Simulation summary

monoclinic Rb5Sb2Sc3Se10 in C2/m by r2SCAN+rVV10 => ΔHf -1.43 eV/atom
orthorhombic Li2O2Zn in Fdd2 by r²SCAN => ΔHf -1.82 eV/atom
trigonal AsHgLuTe in P3m1 by r2SCAN+rVV10 => ΔHf -0.81 eV/atom
GdRu2AlC in Cmcm by r²SCAN => ΔHf -0.46 eV/atom
triclinic AgCl4Na in P-1 by r2SCAN+rVV10 => ΔHf -0.99 eV/atom
CaZrN2 in R-3m, no spin by r²SCAN => ΔHf -1.77 eV/atom
InGeTe in P-3m1, no spin by r2SCAN+rVV10 => ΔHf -0.26 eV/atom
tetragonal Bi2CoFeO6 in P4mm by HSE06 => ΔHf -1.31 eV/atom
hexagonal AlC5W4 in P6_3/mmc by PBE => ΔHf -0.04 eV/atom
monoclinic AlGaLi2O4 in C2/m by r²SCAN => ΔHf -2.56 eV/atom
monoclinic BiNdO6Ra2 in C2/m by r²SCAN => ΔHf -2.54 eV/atom
orthorhombic As4Ba3Li4 in Immm by HSEsol => ΔHf -1.09 eV/atom
rhombohedral BeCdHgN7P3 in R3m by r²SCAN => ΔHf -0.11 eV/atom
tetragonal CsPRh in P4/nmm by PBE => ΔHf -0.64 eV/atom
TlBa2BiTe4 in Cmmm by r²SCAN => ΔHf -1.20 eV/atom
Cs2AgSbBr6 double perovskite in Fm-3m by r2SCAN+rVV10 => ΔHf -1.24 eV/atom
Y3Si2O8Cl in Pnma by r²SCAN => ΔHf -3.51 eV/atom
monoclinic RbRuSe2 in C2/c by r²SCAN => ΔHf -0.70 eV/atom
ScTi2Rh4Sb in I4/mmm by r²SCAN => ΔHf -0.70 eV/atom
rhombohedral MnRh3Y2 in R-3m by PBE => ΔHf -0.65 eV/atom
cubic HfO3Pb in Pm-3m by PBE => ΔHf -2.47 eV/atom
orthorhombic HfPbS3 in Pnma by r²SCAN => ΔHf -1.32 eV/atom
As8S9Cl2 in Cm by r2SCAN+D4 => ΔHf -0.24 eV/atom
triclinic Li3Ni8O20Si4 in P-1 by r2SCAN+U => ΔHf -1.91 eV/atom
triclinic LiMn5O6 in P-1 by r2SCAN+U => ΔHf -2.02 eV/atom
GdPt5B2 in Cmc21 by r²SCAN => ΔHf -0.69 eV/atom
cubic GeLi2Pd in F-43m by r²SCAN => ΔHf -0.55 eV/atom
CsZnAs in P63/mmc by r2SCAN+rVV10 => ΔHf -0.57 eV/atom
Cs2MnV2O6Br2 in Cmm2 by r2SCAN+U => ΔHf -2.23 eV/atom
CoO2 in Pnnm by r2SCAN+rVV10 => ΔHf -1.19 eV/atom
tetragonal FeGaIr2 in P4/mmm by r²SCAN => ΔHf -0.33 eV/atom
CrSeBr in P3m1 by PBE => ΔHf -0.66 eV/atom